Computed values

hafnium niobium carbide HfNb$_2$C$_3$ (space group No. 164), Ti substituting for Nb, 1/8 substitution; HISS; N(E) within ~0.4 eV of E$_F$: 0.207 states/eV per atom